DFT (PBEsol) predicts that the (10-10) surface of NiSn3 (space group P63/m) (12.2 Å film) has an electronic DOS in a window of about ±0.2 eV centered on the Fermi energy of 0.433 states/eV per atom.
DFT (PBEsol) predicts that the (110) wolframite-type FeMoO4 surface (space group #13) (film 3.6 angstroms in thickness) has an electronic DOS in a window of about ±0.2 eV centered on the Fermi energy of 0.480 states/eV per atom, a DOS spin polarization near E_F of -99.92 % and a highest spin magnetic moment among all atomic sites of 3.234 μB.
WC gives a (110) slab of zirconium cobalt germanide Zr2CoGe (space group #11) (film 9.0 angstroms in thickness) an electronic DOS in a window of about ±0.2 eV centered on the Fermi energy of 0.929 states/eV per atom.
hybrid DFT (HSE06) predicts that a (001) slab of TiCoAl intermetallic (space group #63) (film 6.0 angstroms in thickness) has an electronic DOS in a window of about ±0.2 eV centered on the Fermi energy of 0.375 states/eV per atom.
r2SCAN+SOC gives a (11-20) slab of palladium gold silicide Pd2AuSi4 (space group #166) (film 9.7 angstroms in thickness) an electronic DOS in a window of about ±0.2 eV centered on the Fermi energy of 0.338 states/eV per atom.
DFT (PBEsol) gives CaZn2Sb2 (space group Amm2) an electronic DOS in a window of about ±0.2 eV centered on the Fermi energy of 0.106 states/eV per atom.
mBEEF predicts that a (110) slab of VNi2Zn intermetallic (space group #123) (film 7.2 angstroms in thickness) has an electronic DOS in a window of about ±0.2 eV centered on the Fermi energy of 0.904 states/eV per atom.
DFT (PBEsol) gives the (100) surface of ScCoFeGe2 (space group I-4m2) (5.8 Å film) an electronic DOS in a window of about ±0.2 eV centered on the Fermi energy of 0.856 states/eV per atom, a DOS spin polarization near E_F of -15.53 % and a highest spin magnetic moment among all atomic sites of 1.900 μB.
DFT (PBEsol) predicts that NiSn (space group P6/mmm) has an electronic DOS in a window of about ±0.2 eV centered on the Fermi energy of 0.609 states/eV per atom.
r2SCAN+D3(BJ) gives CaMgPt2Al intermetallic (space group #119) an electronic DOS in a window of about ±0.2 eV centered on the Fermi energy of 0.386 states/eV per atom.
DFT (PBEsol) predicts that a (010) slab of hafnium zirconium chromium nitride HfZr2Cr2N5 (space group #12) (film 8.9 angstroms in thickness) has an electronic DOS in a window of about ±0.2 eV centered on the Fermi energy of 0.329 states/eV per atom, a DOS spin polarization near E_F of -32.23 % and a highest spin magnetic moment among all atomic sites of 2.692 μB.
hybrid DFT (HSE06) predicts that Co2Ni7 intermetallic (space group #162) has an electronic DOS in a window of about ±0.2 eV centered on the Fermi energy of 0.235 states/eV per atom, a DOS spin polarization near E_F of -1.63 % and a highest spin magnetic moment among all atomic sites of 2.045 μB.
vdW-DF2 gives a (110) slab of Mg2PtSn intermetallic (space group #123) (film 6.6 angstroms in thickness) (remark: doubtful) an electronic DOS in a window of about ±0.2 eV centered on the Fermi energy of 0.498 states/eV per atom.
DFT (PBEsol) predicts that a (10-10) slab of tantalum iron germanide TaFeGe (space group #189) (film 16.1 angstroms in thickness) has an electronic DOS in a window of about ±0.2 eV centered on the Fermi energy of 0.705 states/eV per atom, a DOS spin polarization near E_F of -12.34 % and a highest spin magnetic moment among all atomic sites of 2.360 μB.
AM05 predicts that the (101) surface of PtIn2 (space group I4/mcm) (10.6 Å film) (remark: doubtful) has an electronic DOS in a window of about ±0.2 eV centered on the Fermi energy of 0.460 states/eV per atom.
DFT (r2SCAN) gives a (10-11) slab of Nb6Cr7 intermetallic (space group #166) (film 8.3 angstroms in thickness) an electronic DOS in a window of about ±0.2 eV centered on the Fermi energy of 1.098 states/eV per atom.
r2SCAN+SOC predicts that a (110) slab of Ru2AuAl3 intermetallic (space group #123) (film 10.9 angstroms in thickness) has an electronic DOS in a window of about ±0.2 eV centered on the Fermi energy of 0.292 states/eV per atom.
HSEsol predicts that a (110) slab of Ca5Mg4Y intermetallic (space group #123) (film 5.5 angstroms in thickness) (remark: doubtful) has an electronic DOS in a window of about ±0.2 eV centered on the Fermi energy of 0.776 states/eV per atom.
BEEF-vdW gives a (010) slab of ScZrZn2 intermetallic (space group #63) (film 9.3 angstroms in thickness) an electronic DOS in a window of about ±0.2 eV centered on the Fermi energy of 1.097 states/eV per atom.
DFT-LDA predicts that the (110) ordered CoGe0.2Si0.8 surface (space group #83) (film 13.6 angstroms in thickness) has an electronic DOS in a window of about ±0.2 eV centered on the Fermi energy of 0.461 states/eV per atom.
hybrid DFT (HSE06) predicts that the (100) LaRu2GeN surface (space group #63) (film 5.9 angstroms in thickness) has an electronic DOS in a window of about ±0.2 eV centered on the Fermi energy of 0.426 states/eV per atom.
rev-vdW-DF2 predicts that a film, in (100) orientation, of NbRh5 intermetallic (thickness ≈ 8 Å, Hf substituted for the outermost Nb) has an electronic DOS in a window of about ±0.2 eV centered on the Fermi energy of 1.359 states/eV per atom.
DFT (r2SCAN) gives the (010) surface of Sc3SbSe2 (space group C2/c) (17.6 Å film) an electronic DOS in a window of about ±0.2 eV centered on the Fermi energy of 0.573 states/eV per atom.
DFT (PBEsol) gives a (010) slab of Fe2Co2Al7 intermetallic (space group #12) (film 7.4 angstroms in thickness) an electronic DOS in a window of about ±0.2 eV centered on the Fermi energy of 0.688 states/eV per atom, a DOS spin polarization near E_F of -8.68 % and a highest spin magnetic moment among all atomic sites of 1.134 μB.